compound	case	functional	remark	result
hydrolysis of the Ge–H bond in the germanium cluster model Ge(GeH<sub>3</sub>)<sub>2</sub>F–H in aqueous solution	extra explicit H2O: 3, medium: pure water, mechanism: associative	ωB97M-V/SMD//B3LYP-D4	this method missed its lab check; ωB97M-V's barriers for Ge and SiGe are far above those from measured etch rates	gas-phase electronic term ΔE‡_gas of the Gibbs energy of activation at 25 °C 141.3 kJ mol⁻¹; continuum solvation contribution to ΔG‡ at 25 °C -40.6 kJ mol⁻¹; ZPE contribution to ΔG‡ at 25 °C -7.9 kJ mol⁻¹; thermal enthalpy contribution to the Gibbs free energy of activation at 25 °C -1.9 kJ mol⁻¹; activation entropy term −TΔS‡ at 25 °C 49.8 kJ mol⁻¹
gas-phase ion-pair formation e⁻ + InPhCl2 → InPhCl⁺ + Cl⁻ + e⁻	-	B2GP-PLYP-D3(BJ)//ωB97X-D3(BJ)	not checked against measurements	thermochemical threshold E<sub>th</sub>(0 K) 7.15 eV